Relaxed structures from a DFT study of the reaction O-H* + Al(OMe)3 → O-Al(OMe)2* + MeOH (first ligand exchange) on hydroxylated α-Al2O3(0001), with 15.3 bridging OH per nm²

They can include metastable forms, forms that only their symmetry keeps from distorting, and reference structures, such as a clean host or a free molecule. Many lattices were held, and may come from another functional. Learned potentials proposed many of the starting structures, and made any amorphous part.

A slab (50 Al, 3 C, 30 H and 87 O atoms), relaxed in r2SCAN+rVV10 with the first 35 atoms held:
170
Lattice="12.5758 0 0 -6.2879 10.891 0 0 0 25" pbc="T T F"
Al 0.001 0 6
Al 8.085 1.556 6
Al 3.594 3.112 6
Al -0.897 4.668 6
Al 7.187 6.224 6
Al 2.696 7.78 6
Al -1.796 9.335 6
O 11.002 0.59 6.137
O 1.299 1.069 6.137
O 3.871 1.453 6.137
O 6.511 2.146 6.137
O 9.383 2.625 6.137
O -0.621 3.009 6.137
O 2.019 3.702 6.137
O 4.892 4.181 6.137
O 7.464 4.565 6.137
O -2.472 5.258 6.137
O 0.401 5.737 6.137
O 2.972 6.121 6.137
O 5.612 6.814 6.137
O -4.091 7.293 6.137
O -1.519 7.677 6.137
O 1.121 8.369 6.137
O 3.994 8.848 6.137
O 6.565 9.233 6.137
O -3.37 9.925 6.137
O -0.498 10.404 6.137
O 2.074 10.788 6.137
Al 5.39 1.038 7.002
Al 0.899 2.594 7.002
Al 8.984 4.149 7.002
Al 4.492 5.705 7.002
Al 0.001 7.261 7.002
Al -4.49 8.817 7.002
Al 3.594 10.373 7.002
Al 2.697 0.52 7.278
Al 10.779 2.077 7.281
Al 6.289 3.63 7.279
Al 1.796 5.184 7.278
Al -2.693 6.741 7.279
Al 5.391 8.3 7.277
Al 0.897 9.856 7.278
O 4.278 0.065 8.276
O 6.79 0.558 8.276
O 9.599 0.93 8.279
O -0.217 1.623 8.278
O 2.294 2.117 8.275
O 5.107 2.488 8.274
O 7.867 3.181 8.281
O 10.378 3.672 8.276
O 0.614 4.043 8.278
O 3.375 4.734 8.277
O 5.887 5.231 8.277
O 8.698 5.601 8.277
O -1.114 6.289 8.28
O 1.397 6.778 8.274
O 4.206 7.154 8.278
O 6.969 7.846 8.281
O -3.091 8.339 8.277
O -0.281 8.71 8.273
O 2.485 9.4 8.28
O 4.992 9.892 8.282
O -4.771 10.269 8.274
Al 0.007 0.008 9.148
Al 7.187 6.222 9.148
Al 2.691 7.773 9.131
Al -1.786 9.336 9.149
Al 8.085 1.555 9.154
Al 3.593 3.107 9.152
Al -0.899 4.664 9.157
Al 5.388 1.041 9.609
Al 0.895 2.603 9.614
Al 8.975 4.152 9.61
Al 4.478 5.696 9.599
Al -0.004 7.251 9.609
Al -4.477 8.821 9.598
Al 3.592 10.374 9.609
O 3.863 1.675 10.447
O 4.698 4.076 10.449
O 1.307 8.269 10.44
O 6.582 9.472 10.445
O 8.365 0.118 10.465
O 11.187 0.473 10.469
O 1.109 0.97 10.465
O 6.697 2.033 10.462
O 9.193 2.52 10.461
O -0.632 3.23 10.458
O 2.203 3.59 10.473
O 7.45 4.797 10.464
O -2.293 5.148 10.462
O 0.212 5.625 10.469
O 2.961 6.334 10.471
O 5.777 6.711 10.475
O 8.297 7.188 10.457
O -1.517 7.905 10.458
O 3.818 8.726 10.476
O -3.181 9.816 10.461
O -0.679 10.3 10.461
Al 5.44 8.337 11.335
Al 2.698 0.522 11.382
Al 10.774 2.077 11.387
Al 6.271 3.626 11.4
Al 1.788 5.154 11.446
Al -2.688 6.746 11.383
Al 0.905 9.857 11.389
Al 12.553 0.031 11.725
Al 8.059 1.589 11.723
Al 3.578 3.14 11.717
Al -0.928 4.69 11.728
Al 7.187 6.241 11.716
Al 2.643 7.784 11.666
Al -1.814 9.361 11.715
H 4.499 6.295 12.416
O 5.116 2.658 12.545
O 6.955 0.434 12.607
H 4.813 0.624 12.639
O 9.6 1.102 12.568
O -0.432 1.543 12.629
O 2.461 1.986 12.616
H 0.313 2.172 12.645
O 7.65 3.114 12.617
O 10.515 3.556 12.603
H 8.4 3.733 12.649
O 0.583 4.215 12.584
O 3.164 4.633 12.649
O 5.993 5.16 12.568
O 8.712 5.771 12.561
O -1.333 6.22 12.619
O 1.521 6.686 12.566
H -0.57 6.825 12.633
O 4.223 7.234 12.605
O 6.765 7.772 12.596
O -2.945 8.231 12.596
H 7.519 8.387 12.643
O -0.272 8.887 12.566
O 2.302 9.28 12.621
O 5.132 9.746 12.58
H 3.05 9.903 12.643
O -4.775 10.436 12.566
O -2.215 10.88 12.618
H 2.893 1.681 13.421
H -1.664 3.293 13.439
H -2.559 7.941 13.428
H 5.493 9.425 13.412
H 7.337 0.18 13.452
H 9.766 1.381 13.469
H 5.184 2.923 13.481
H 0.78 4.366 13.525
H 6.154 4.883 13.477
H 8.885 5.991 13.476
H 1.695 6.621 13.511
H -0.131 9.177 13.468
H -4.613 10.717 13.467
H 3.997 7.123 13.639
Al 3.229 4.707 14.38
O 3.444 6.445 14.762
O 4.582 3.755 14.944
H 0.644 2.536 14.956
O 1.72 4.302 15.151
C 1.327 3.047 15.651
H 2.185 2.377 15.817
H 3.266 8.057 16.032
C 3.484 6.985 16.071
C 4.92 3.468 16.279
H 5.191 2.409 16.381
H 4.473 6.846 16.525
H 0.81 3.167 16.611
H 5.782 4.066 16.603
H 2.733 6.501 16.706
H 4.092 3.668 16.973

A slab (50 Al, 3 C, 30 H and 87 O atoms), relaxed in r2SCAN+rVV10 with the first 35 atoms held:
170
Lattice="12.5758 0 0 -6.2879 10.891 0 0 0 25" pbc="T T F"
Al 0.001 0 6
Al 8.085 1.556 6
Al 3.594 3.112 6
Al -0.897 4.668 6
Al 7.187 6.224 6
Al 2.696 7.78 6
Al -1.796 9.335 6
O 11.002 0.59 6.137
O 1.299 1.069 6.137
O 3.871 1.453 6.137
O 6.511 2.146 6.137
O 9.383 2.625 6.137
O -0.621 3.009 6.137
O 2.019 3.702 6.137
O 4.892 4.181 6.137
O 7.464 4.565 6.137
O -2.472 5.258 6.137
O 0.401 5.737 6.137
O 2.972 6.121 6.137
O 5.612 6.814 6.137
O -4.091 7.293 6.137
O -1.519 7.677 6.137
O 1.121 8.369 6.137
O 3.994 8.848 6.137
O 6.565 9.233 6.137
O -3.37 9.925 6.137
O -0.498 10.404 6.137
O 2.074 10.788 6.137
Al 5.39 1.038 7.002
Al 0.899 2.594 7.002
Al 8.984 4.149 7.002
Al 4.492 5.705 7.002
Al 0.001 7.261 7.002
Al -4.49 8.817 7.002
Al 3.594 10.373 7.002
Al 2.696 0.52 7.279
Al 10.78 2.076 7.28
Al 6.289 3.63 7.279
Al 1.796 5.185 7.279
Al -2.694 6.742 7.279
Al 5.391 8.299 7.279
Al 0.898 9.855 7.278
O 4.279 0.065 8.276
O 6.79 0.559 8.276
O 9.599 0.931 8.279
O -0.216 1.623 8.279
O 2.295 2.116 8.275
O 5.108 2.487 8.274
O 7.868 3.179 8.279
O 10.38 3.671 8.275
O 0.615 4.043 8.276
O 3.375 4.734 8.278
O 5.887 5.228 8.275
O 8.698 5.6 8.275
O -1.114 6.29 8.278
O 1.398 6.781 8.276
O 4.206 7.154 8.28
O 6.969 7.846 8.28
O -3.092 8.339 8.276
O -0.28 8.71 8.275
O 2.482 9.402 8.278
O 4.992 9.894 8.28
O -4.772 10.268 8.276
Al 7.185 6.22 9.147
Al 2.693 7.779 9.141
Al -1.789 9.335 9.146
Al 0.005 0.004 9.152
Al 8.085 1.556 9.153
Al 3.594 3.107 9.15
Al -0.897 4.665 9.152
Al 5.389 1.04 9.609
Al 0.895 2.598 9.612
Al 8.976 4.151 9.609
Al 4.48 5.698 9.599
Al 0.002 7.255 9.608
Al -4.485 8.821 9.601
Al 3.593 10.376 9.608
O 3.864 1.674 10.449
O 8.365 0.119 10.466
O 11.187 0.475 10.471
O 1.11 0.968 10.467
O 6.698 2.033 10.463
O 9.196 2.52 10.461
O -0.628 3.231 10.458
O 2.204 3.587 10.47
O 4.701 4.076 10.452
O 7.455 4.793 10.462
O -2.291 5.148 10.459
O 0.211 5.624 10.459
O 2.957 6.335 10.472
O 5.788 6.704 10.467
O 8.3 7.187 10.453
O -1.514 7.903 10.459
O 1.31 8.268 10.453
O 3.812 8.737 10.466
O 6.573 9.466 10.453
O -3.181 9.815 10.46
O -0.678 10.3 10.462
Al 2.697 0.521 11.384
Al 10.778 2.076 11.386
Al 6.278 3.627 11.402
Al 1.791 5.156 11.424
Al -2.694 6.745 11.376
Al 5.421 8.32 11.362
Al 0.908 9.853 11.386
Al 12.552 0.024 11.728
Al 8.061 1.585 11.721
Al 3.582 3.136 11.713
Al -0.927 4.693 11.717
Al 7.186 6.243 11.713
Al 2.673 7.791 11.692
Al -1.814 9.361 11.709
H 4.455 6.349 12.353
O 5.119 2.658 12.548
O 6.954 0.432 12.608
H 4.815 0.624 12.638
O 9.602 1.102 12.569
O -0.428 1.544 12.631
O 2.465 1.989 12.622
O 7.658 3.108 12.62
O -2.055 3.559 12.602
H 8.411 3.725 12.645
O 0.586 4.226 12.582
O 3.171 4.634 12.635
O 6.019 5.147 12.585
O 8.716 5.768 12.558
O -1.329 6.225 12.614
O 1.547 6.674 12.561
H -0.598 6.865 12.597
O 4.247 7.286 12.566
O 6.78 7.772 12.601
O -2.944 8.231 12.593
H 7.537 8.385 12.631
O -0.276 8.884 12.581
O 2.297 9.291 12.634
O 5.133 9.755 12.592
O -4.769 10.437 12.564
O -2.211 10.878 12.618
H 0.322 2.166 12.652
H 3.048 9.913 12.653
H 7.347 0.181 13.448
H 2.904 1.691 13.426
H -1.651 3.29 13.432
H -2.56 7.943 13.426
H 5.493 9.416 13.417
H 9.766 1.384 13.469
H 5.168 2.908 13.486
H 0.767 4.479 13.501
H 6.281 4.863 13.466
H 8.885 6.004 13.47
H 1.386 6.618 13.503
H -0.171 9.246 13.462
H -4.603 10.705 13.469
H 4.075 6.983 13.851
Al 3.238 4.76 14.348
O 3.787 6.464 14.775
O 4.402 3.641 14.989
H 0.563 2.949 15.079
O 1.674 4.71 15.12
H 2.633 8.157 15.09
C 3.141 7.38 15.672
C 1.11 3.598 15.781
H 1.875 2.978 16.27
C 4.881 3.587 16.31
H 2.414 6.832 16.272
H 3.892 7.84 16.318
H 5.297 2.593 16.513
H 5.675 4.327 16.48
H 0.407 3.939 16.551
H 4.087 3.774 17.049

A slab (50 Al, 3 C, 30 H and 87 O atoms), relaxed in r2SCAN+rVV10 with the first 35 atoms held:
170
Lattice="12.5758 0 0 -6.2879 10.891 0 0 0 25" pbc="T T F"
Al 0.001 0 6
Al 8.085 1.556 6
Al 3.594 3.112 6
Al -0.897 4.668 6
Al 7.187 6.224 6
Al 2.696 7.78 6
Al -1.796 9.335 6
O 11.002 0.59 6.137
O 1.299 1.069 6.137
O 3.871 1.453 6.137
O 6.511 2.146 6.137
O 9.383 2.625 6.137
O -0.621 3.009 6.137
O 2.019 3.702 6.137
O 4.892 4.181 6.137
O 7.464 4.565 6.137
O -2.472 5.258 6.137
O 0.401 5.737 6.137
O 2.972 6.121 6.137
O 5.612 6.814 6.137
O -4.091 7.293 6.137
O -1.519 7.677 6.137
O 1.121 8.369 6.137
O 3.994 8.848 6.137
O 6.565 9.233 6.137
O -3.37 9.925 6.137
O -0.498 10.404 6.137
O 2.074 10.788 6.137
Al 5.39 1.038 7.002
Al 0.899 2.594 7.002
Al 8.984 4.149 7.002
Al 4.492 5.705 7.002
Al 0.001 7.261 7.002
Al -4.49 8.817 7.002
Al 3.594 10.373 7.002
Al 2.695 0.518 7.279
Al 10.78 2.074 7.28
Al 6.292 3.631 7.278
Al 1.796 5.188 7.277
Al -2.695 6.742 7.279
Al 5.391 8.299 7.28
Al 0.899 9.854 7.277
O 4.277 0.067 8.277
O 6.789 0.559 8.275
O 9.6 0.931 8.276
O -0.213 1.623 8.28
O 2.296 2.121 8.28
O 5.11 2.489 8.275
O 7.87 3.178 8.278
O 10.38 3.67 8.274
O 0.62 4.045 8.284
O 3.378 4.732 8.276
O 5.888 5.225 8.278
O 8.698 5.599 8.278
O -1.115 6.29 8.277
O 1.397 6.781 8.274
O 4.206 7.152 8.278
O 6.971 7.846 8.279
O -3.095 8.339 8.276
O -0.284 8.712 8.275
O 2.48 9.401 8.275
O 4.992 9.893 8.277
O -4.773 10.269 8.279
Al 3.6 3.113 9.132
Al 2.693 7.78 9.146
Al -1.798 9.334 9.15
Al 0.002 -0.001 9.152
Al 8.091 1.554 9.151
Al -0.904 4.665 9.151
Al 7.187 6.222 9.155
Al 5.398 1.033 9.603
Al 0.898 2.599 9.612
Al 8.977 4.15 9.61
Al 4.493 5.709 9.602
Al -0.008 7.269 9.601
Al -4.496 8.814 9.61
Al 3.594 10.368 9.609
O 3.864 1.668 10.44
O 8.364 0.119 10.458
O 11.19 0.476 10.463
O 1.117 0.971 10.467
O 6.7 2.031 10.459
O 9.2 2.517 10.46
O -0.625 3.233 10.455
O 2.221 3.603 10.492
O 4.701 4.078 10.47
O 7.458 4.786 10.465
O -2.289 5.141 10.465
O 0.199 5.635 10.452
O 2.962 6.317 10.46
O 5.801 6.7 10.46
O 8.3 7.184 10.462
O -1.523 7.902 10.457
O 1.309 8.256 10.451
O 3.808 8.732 10.456
O 6.566 9.459 10.464
O -3.186 9.812 10.463
O -0.683 10.296 10.46
Al 2.695 0.51 11.381
Al 10.781 2.072 11.382
Al 6.302 3.619 11.403
Al 1.748 5.206 11.362
Al -2.693 6.739 11.386
Al 5.394 8.294 11.403
Al 0.905 9.849 11.384
Al 12.554 0.015 11.723
Al 8.067 1.574 11.719
Al 3.611 3.083 11.674
Al -0.919 4.683 11.728
Al 7.166 6.24 11.724
Al 2.68 7.797 11.71
Al -1.815 9.353 11.718
O 5.131 2.646 12.541
O 0.644 4.227 12.539
H 4.059 5.281 12.523
O 4.223 7.318 12.523
O 6.942 0.438 12.598
H 4.832 0.605 12.636
O 9.61 1.1 12.563
O -0.416 1.547 12.615
O 2.485 2.021 12.627
H 0.334 2.169 12.607
O 7.671 3.097 12.62
O -2.036 3.55 12.61
H 8.421 3.717 12.647
O 6.016 5.116 12.59
O 8.708 5.763 12.561
O -1.324 6.21 12.618
O 1.563 6.659 12.576
H -0.565 6.82 12.645
O 6.771 7.763 12.624
O -2.942 8.224 12.603
H 7.531 8.37 12.65
O -0.274 8.876 12.56
O 2.271 9.312 12.619
O 5.138 9.78 12.6
O -4.761 10.453 12.568
O -2.215 10.883 12.615
O 3.306 4.661 12.715
H 3.031 9.919 12.653
H 7.325 0.163 13.436
H 2.924 1.681 13.415
H -1.649 3.274 13.446
H -2.553 7.936 13.434
H 5.473 9.466 13.444
H 9.769 1.366 13.469
H 5.191 2.888 13.483
H 0.816 4.282 13.498
H 6.276 4.832 13.472
H 8.875 5.996 13.475
H 1.862 6.554 13.492
H 4.267 7.313 13.486
H -0.101 9.128 13.468
H -4.603 10.709 13.477
Al 3.189 4.618 14.541
H 0.66 2.206 14.854
O 3.22 6.316 14.911
O 4.547 3.642 15.009
O 1.657 4.01 15.065
C 1.336 2.726 15.546
H 2.229 2.096 15.678
H 2.582 7.954 15.977
C 2.855 6.905 16.141
C 4.912 3.302 16.329
H 5.211 2.248 16.376
H 0.839 2.803 16.521
H 1.996 6.394 16.596
H 5.76 3.911 16.668
H 3.689 6.88 16.855
H 4.087 3.447 17.041

A slab (50 Al, 3 C, 30 H and 87 O atoms), relaxed in r2SCAN+rVV10 with the first 35 atoms held:
170
Lattice="12.5758 0 0 -6.2879 10.891 0 0 0 25" pbc="T T F"
Al 0.001 0 6
Al 8.085 1.556 6
Al 3.594 3.112 6
Al -0.897 4.668 6
Al 7.187 6.224 6
Al 2.696 7.78 6
Al -1.796 9.335 6
O 11.002 0.59 6.137
O 1.299 1.069 6.137
O 3.871 1.453 6.137
O 6.511 2.146 6.137
O 9.383 2.625 6.137
O -0.621 3.009 6.137
O 2.019 3.702 6.137
O 4.892 4.181 6.137
O 7.464 4.565 6.137
O -2.472 5.258 6.137
O 0.401 5.737 6.137
O 2.972 6.121 6.137
O 5.612 6.814 6.137
O -4.091 7.293 6.137
O -1.519 7.677 6.137
O 1.121 8.369 6.137
O 3.994 8.848 6.137
O 6.565 9.233 6.137
O -3.37 9.925 6.137
O -0.498 10.404 6.137
O 2.074 10.788 6.137
Al 5.39 1.038 7.002
Al 0.899 2.594 7.002
Al 8.984 4.149 7.002
Al 4.492 5.705 7.002
Al 0.001 7.261 7.002
Al -4.49 8.817 7.002
Al 3.594 10.373 7.002
Al 2.697 0.52 7.279
Al 10.779 2.077 7.281
Al 6.288 3.63 7.279
Al 1.795 5.184 7.278
Al -2.693 6.741 7.279
Al 5.391 8.3 7.277
Al 0.897 9.855 7.278
O 4.278 0.066 8.276
O 6.79 0.559 8.275
O 9.599 0.93 8.279
O -0.217 1.624 8.278
O 2.294 2.116 8.275
O 5.107 2.488 8.274
O 7.867 3.181 8.281
O 10.378 3.672 8.276
O 0.614 4.043 8.278
O 3.375 4.734 8.277
O 5.887 5.231 8.278
O 8.697 5.601 8.277
O -1.114 6.289 8.28
O 1.397 6.778 8.273
O 4.206 7.154 8.278
O 6.969 7.846 8.281
O -3.092 8.339 8.277
O -0.281 8.71 8.273
O 2.485 9.4 8.279
O 4.992 9.892 8.282
O -4.772 10.269 8.274
Al 0.007 0.008 9.148
Al 7.187 6.222 9.149
Al 2.691 7.773 9.129
Al -1.787 9.336 9.149
Al 8.085 1.555 9.153
Al 3.593 3.107 9.152
Al -0.899 4.664 9.157
Al 5.388 1.041 9.609
Al 0.895 2.602 9.613
Al 8.975 4.152 9.611
Al 4.478 5.696 9.599
Al -0.005 7.251 9.609
Al -4.477 8.821 9.598
Al 3.592 10.374 9.608
O 3.864 1.676 10.448
O 1.306 8.27 10.439
O 6.581 9.472 10.446
O 8.366 0.117 10.464
O 11.187 0.473 10.469
O 1.109 0.969 10.465
O 6.696 2.032 10.463
O 9.193 2.519 10.461
O -0.632 3.23 10.458
O 2.203 3.591 10.472
O 4.698 4.076 10.45
O 7.45 4.796 10.464
O -2.293 5.148 10.462
O 0.212 5.625 10.468
O 2.961 6.335 10.469
O 5.778 6.711 10.475
O 8.297 7.188 10.457
O -1.518 7.905 10.457
O 3.818 8.726 10.475
O -3.181 9.816 10.461
O -0.68 10.301 10.461
Al 5.44 8.336 11.336
Al 2.697 0.523 11.381
Al 10.774 2.077 11.387
Al 6.272 3.626 11.403
Al 1.787 5.155 11.444
Al -2.689 6.747 11.383
Al 0.905 9.857 11.387
Al 12.552 0.031 11.725
Al 8.059 1.587 11.723
Al 3.577 3.141 11.717
Al -0.929 4.69 11.728
Al 7.187 6.24 11.718
Al 2.643 7.784 11.663
Al -1.813 9.362 11.716
H 4.495 6.295 12.412
O 5.114 2.66 12.55
O 6.958 0.431 12.607
H 4.811 0.626 12.644
O 9.601 1.1 12.567
O -0.432 1.543 12.628
O 2.459 1.987 12.615
H 0.315 2.171 12.644
O 7.651 3.113 12.615
O 10.514 3.555 12.603
H 8.401 3.732 12.647
O 0.583 4.216 12.584
O 3.165 4.636 12.646
O 5.994 5.158 12.57
O 8.713 5.771 12.561
O -1.333 6.22 12.618
O 1.521 6.688 12.564
H -0.57 6.825 12.633
O 4.224 7.235 12.6
O 6.764 7.771 12.597
O -2.945 8.232 12.597
H 7.52 8.385 12.642
O -0.271 8.887 12.565
O 2.303 9.279 12.622
O 5.132 9.745 12.582
H 3.052 9.903 12.641
O -4.774 10.435 12.564
O -2.216 10.881 12.619
H 7.349 0.169 13.445
H 2.887 1.681 13.421
H -1.668 3.293 13.44
H -2.558 7.94 13.427
H 5.497 9.422 13.411
H 9.765 1.38 13.468
H 5.181 2.929 13.484
H 0.78 4.37 13.525
H 6.15 4.883 13.48
H 8.888 5.986 13.477
H 1.694 6.627 13.509
H -0.126 9.174 13.467
H -4.607 10.707 13.467
H 3.991 7.128 13.635
Al 3.225 4.72 14.376
O 3.43 6.462 14.75
H 0.662 2.536 14.942
O 4.583 3.782 14.948
O 1.716 4.313 15.147
C 1.33 3.055 15.644
H 2.193 2.394 15.824
H 3.229 8.087 15.999
C 3.45 7.017 16.054
C 4.897 3.497 16.291
H 5.158 2.437 16.403
H 4.432 6.885 16.523
H 0.799 3.172 16.598
H 5.758 4.091 16.627
H 2.691 6.538 16.683
H 4.058 3.709 16.97

A slab (50 Al, 3 C, 30 H and 87 O atoms), relaxed in r2SCAN+rVV10 with the first 35 atoms held:
170
Lattice="12.5758 0 0 -6.2879 10.891 0 0 0 25" pbc="T T F"
Al 0.001 0 6
Al 8.085 1.556 6
Al 3.594 3.112 6
Al -0.897 4.668 6
Al 7.187 6.224 6
Al 2.696 7.78 6
Al -1.796 9.335 6
O 11.002 0.59 6.137
O 1.299 1.069 6.137
O 3.871 1.453 6.137
O 6.511 2.146 6.137
O 9.383 2.625 6.137
O -0.621 3.009 6.137
O 2.019 3.702 6.137
O 4.892 4.181 6.137
O 7.464 4.565 6.137
O -2.472 5.258 6.137
O 0.401 5.737 6.137
O 2.972 6.121 6.137
O 5.612 6.814 6.137
O -4.091 7.293 6.137
O -1.519 7.677 6.137
O 1.121 8.369 6.137
O 3.994 8.848 6.137
O 6.565 9.233 6.137
O -3.37 9.925 6.137
O -0.498 10.404 6.137
O 2.074 10.788 6.137
Al 5.39 1.038 7.002
Al 0.899 2.594 7.002
Al 8.984 4.149 7.002
Al 4.492 5.705 7.002
Al 0.001 7.261 7.002
Al -4.49 8.817 7.002
Al 3.594 10.373 7.002
Al 2.697 0.521 7.279
Al 10.779 2.077 7.281
Al 6.288 3.63 7.28
Al 1.795 5.184 7.278
Al -2.693 6.741 7.279
Al 5.391 8.3 7.277
Al 0.897 9.856 7.278
O 4.279 0.065 8.276
O 6.79 0.559 8.275
O 9.599 0.93 8.279
O -0.217 1.624 8.278
O 2.294 2.117 8.275
O 5.107 2.488 8.274
O 7.867 3.181 8.281
O 10.378 3.672 8.276
O 0.614 4.043 8.278
O 3.375 4.734 8.277
O 5.886 5.231 8.278
O 8.697 5.601 8.277
O -1.113 6.289 8.28
O 1.397 6.778 8.274
O 4.206 7.154 8.278
O 6.969 7.846 8.281
O -3.092 8.339 8.276
O -0.281 8.71 8.273
O 2.485 9.4 8.279
O 4.992 9.892 8.282
O -4.771 10.269 8.274
Al 0.007 0.008 9.148
Al 7.187 6.221 9.148
Al 2.691 7.772 9.129
Al -1.786 9.336 9.149
Al 8.085 1.556 9.154
Al 3.593 3.107 9.153
Al -0.899 4.664 9.158
Al 5.388 1.041 9.609
Al 0.895 2.603 9.614
Al 8.975 4.152 9.611
Al 4.478 5.696 9.599
Al -0.004 7.25 9.609
Al -4.477 8.821 9.598
Al 3.592 10.374 9.609
O 3.864 1.675 10.449
O 1.307 8.269 10.439
O 6.582 9.472 10.444
O 8.366 0.118 10.464
O 11.186 0.473 10.469
O 1.109 0.969 10.464
O 6.696 2.033 10.463
O 9.193 2.52 10.461
O -0.633 3.23 10.458
O 2.203 3.59 10.473
O 4.697 4.076 10.451
O 7.449 4.797 10.464
O -2.293 5.148 10.462
O 0.212 5.624 10.469
O 2.962 6.334 10.47
O 5.777 6.711 10.476
O 8.297 7.188 10.457
O -1.517 7.904 10.457
O 3.819 8.725 10.475
O -3.181 9.816 10.46
O -0.678 10.3 10.461
Al 5.441 8.338 11.334
Al 2.698 0.521 11.381
Al 10.773 2.077 11.387
Al 6.27 3.627 11.402
Al 1.787 5.154 11.446
Al -2.688 6.747 11.383
Al 0.906 9.856 11.387
Al 12.553 0.031 11.725
Al 8.058 1.589 11.724
Al 3.576 3.14 11.72
Al -0.928 4.69 11.729
Al 7.187 6.241 11.717
Al 2.642 7.783 11.663
Al -1.812 9.362 11.715
H 4.505 6.295 12.421
O 6.957 0.431 12.607
H 4.811 0.625 12.645
O 9.6 1.102 12.567
O -0.432 1.544 12.627
O 2.458 1.984 12.614
H 0.313 2.172 12.643
O 5.114 2.66 12.551
O 7.648 3.114 12.616
O 10.513 3.555 12.602
H 8.399 3.732 12.649
O 0.583 4.214 12.585
O 5.991 5.161 12.57
O 8.713 5.771 12.561
O -1.333 6.22 12.618
O 1.521 6.687 12.566
H -0.569 6.823 12.635
O 4.224 7.234 12.605
O 6.764 7.772 12.596
O -2.944 8.232 12.596
H 7.52 8.386 12.642
O -0.27 8.886 12.563
O 2.304 9.279 12.621
O 5.132 9.745 12.581
H 3.053 9.903 12.639
O -4.774 10.432 12.561
O -2.216 10.88 12.618
O 3.164 4.633 12.651
H 7.344 0.173 13.448
H 2.883 1.679 13.422
H -1.67 3.294 13.44
H -2.558 7.94 13.427
H 5.495 9.422 13.411
H 9.765 1.378 13.469
H 5.187 2.923 13.486
H 0.782 4.36 13.526
H 6.145 4.885 13.48
H 8.886 5.988 13.477
H 1.717 6.615 13.507
H -0.123 9.168 13.467
H -4.603 10.698 13.465
H 3.996 7.138 13.632
Al 3.229 4.714 14.382
O 3.419 6.454 14.762
H 0.7 2.497 14.946
O 4.587 3.777 14.959
O 1.719 4.296 15.148
C 1.35 3.035 15.651
H 2.224 2.393 15.848
C 3.304 7.035 16.049
H 3.035 8.092 15.952
C 4.909 3.557 16.313
H 5.208 2.513 16.467
H 0.806 3.151 16.597
H 5.746 4.195 16.627
H 2.522 6.529 16.625
H 4.249 6.965 16.6
H 4.061 3.763 16.982
